gaseous Nb(NtBu)(OH), name: (tert-butylimido)(hydroxo)niobium; ωB97X-D3(BJ) (remark: a ground state's spin is unsure); q_Hirshfeld(Nb): 0.54 e; Hirshfeld charge q(NtBu): -0.30 e; Hirshfeld charge of the hydroxo ligand: -0.24 e; unpaired spin population on niobium from Hirshfeld analysis: 1.96; Hirshfeld spin population (Nα − Nβ) of the tBuN moiety: 0.00; sum of Hirshfeld spin populations on O and H of the hydroxo ligand: 0.04
gaseous NbF5(CO), name: carbonylpentafluoroniobium; ωB97X-D3(BJ); q_Hirshfeld(Nb): 1.05 e; least positive Hirshfeld partial charge among the fluorine atoms: -0.25 e; most positive stockholder (Hirshfeld) charge of any F atom: -0.20 e; Hirshfeld charge of the carbonyl ligand: 0.16 e
gaseous NbO(NH2)2⁻, singlet, anion of: diamidooxoniobium; ωB97X-D3(BJ); q_Hirshfeld(Nb): 0.16 e; q_Hirshfeld(O): -0.54 e; net charge of each amido ligand from Hirshfeld population analysis: -0.31 e
gaseous NbF5, name: niobium pentafluoride; ωB97X-D3(BJ); q_Hirshfeld(Nb): 1.16 e; least positive Hirshfeld partial charge among the fluorine atoms: -0.26 e; most positive stockholder (Hirshfeld) charge of any F atom: -0.22 e
gaseous NbF2Cl, name: chlorodifluoroniobium; ωB97X-D3(BJ); q_Hirshfeld(Nb): 0.78 e; per-atom F Hirshfeld charge: -0.26 e; q_Hirshfeld(Cl): -0.25 e; unpaired spin population on niobium from Hirshfeld analysis: 1.85; Hirshfeld Nα − Nβ for each F atom: 0.02; unpaired spin population on chlorine from Hirshfeld analysis: 0.11
gaseous Nb(NtBu)Br2, name: dibromo(tert-butylimido)niobium; ωB97X-D3(BJ); q_Hirshfeld(Nb): 0.61 e; Hirshfeld charge q(NtBu): -0.17 e; per-atom Br Hirshfeld charge: -0.22 e; unpaired spin population on niobium from Hirshfeld analysis: 1.00; Hirshfeld spin population (Nα − Nβ) of the tBuN moiety: -0.03; Hirshfeld Nα − Nβ for each Br atom: 0.01
gaseous Nb(NH2)2⁺, triplet, cation of: diamidoniobium; ωB97X-D3(BJ); q_Hirshfeld(Nb): 0.98 e; net charge of each amido ligand from Hirshfeld population analysis: 0.01 e; unpaired spin population on niobium from Hirshfeld analysis: 1.96; Hirshfeld spin population per amido ligand: 0.02
gaseous NbBr3, name: niobium tribromide; ωB97X-D3(BJ); q_Hirshfeld(Nb): 0.51 e; least positive Hirshfeld partial charge among the bromine atoms: -0.19 e; most positive stockholder (Hirshfeld) charge of any Br atom: -0.14 e; unpaired spin population on niobium from Hirshfeld analysis: 1.83; minimum stockholder (Hirshfeld) spin population at an individual Br atom: 0.01; highest Hirshfeld spin population among the bromine atoms: 0.08
gaseous Nb(NtBu)(OH)3⁻, doublet, anion of: (tert-butylimido)trihydroxoniobium; ωB97X-D3(BJ); q_Hirshfeld(Nb): 0.63 e; Hirshfeld charge q(NtBu): -0.57 e; min. Hirshfeld charge, single OH ligand: -0.37 e; highest charge on one hydroxyl ligand from Hirshfeld population analysis: -0.32 e; unpaired spin population on niobium from Hirshfeld analysis: 0.85; Hirshfeld spin population (Nα − Nβ) of the tBuN moiety: 0.01
gaseous NbO(OH)3⁺, doublet, cation of: trihydroxooxoniobium; ωB97X-D3(BJ); q_Hirshfeld(Nb): 1.23 e; Hirshfeld charge on the terminal O atom bonded to the central Nb: -0.13 e; min. Hirshfeld charge, single OH ligand: -0.05 e; highest charge on one hydroxyl ligand from Hirshfeld population analysis: -0.03 e; unpaired spin population on niobium from Hirshfeld analysis: 0.01; Hirshfeld spin population of the monatomic O ligand on the central Nb: 0.92
gaseous NbF4(NCO), name: tetrafluoro(isocyanato)niobium; ωB97X-D3(BJ); q_Hirshfeld(Nb): 1.14 e; least positive Hirshfeld partial charge among the fluorine atoms: -0.26 e; most positive stockholder (Hirshfeld) charge of any F atom: -0.23 e; Hirshfeld charge on the isocyanato ligand: -0.17 e
gaseous NbO2Cl⁻, doublet, anion of: chlorodioxoniobium; ωB97X-D3(BJ); q_Hirshfeld(Nb): 0.49 e; per-atom O Hirshfeld charge: -0.55 e; q_Hirshfeld(Cl): -0.39 e; unpaired spin population on niobium from Hirshfeld analysis: 0.96; Hirshfeld Nα − Nβ for each O atom: 0.01; unpaired spin population on chlorine from Hirshfeld analysis: 0.02
gaseous NbOCl⁻, quartet, anion of: chlorooxoniobium; ωB97X-D3(BJ); q_Hirshfeld(Nb): -0.01 e; q_Hirshfeld(O): -0.55 e; q_Hirshfeld(Cl): -0.45 e; unpaired spin population on niobium from Hirshfeld analysis: 2.95; unpaired spin population on oxygen from Hirshfeld analysis: -0.01; unpaired spin population on chlorine from Hirshfeld analysis: 0.07
gaseous NbMe5, name: pentamethylniobium; ωB97X-D3(BJ); q_Hirshfeld(Nb): 0.83 e; lowest Hirshfeld charge on a single methyl ligand: -0.17 e; most positive Hirshfeld charge of an individual coordinated methyl group: -0.16 e
gaseous NbFCl, name: chlorofluoroniobium; ωB97X-D3(BJ); q_Hirshfeld(Nb): 0.54 e; q_Hirshfeld(F): -0.28 e; q_Hirshfeld(Cl): -0.25 e; unpaired spin population on niobium from Hirshfeld analysis: 2.94; unpaired spin population on fluorine from Hirshfeld analysis: 0.02; unpaired spin population on chlorine from Hirshfeld analysis: 0.03
gaseous NbF5⁻, doublet, anion of: niobium pentafluoride; ωB97X-D3(BJ); q_Hirshfeld(Nb): 0.79 e; least positive Hirshfeld partial charge among the fluorine atoms: -0.40 e; most positive stockholder (Hirshfeld) charge of any F atom: -0.31 e; unpaired spin population on niobium from Hirshfeld analysis: 0.83; minimum stockholder (Hirshfeld) spin population at an individual F atom: 0.00; highest Hirshfeld spin population among the fluorine atoms: 0.06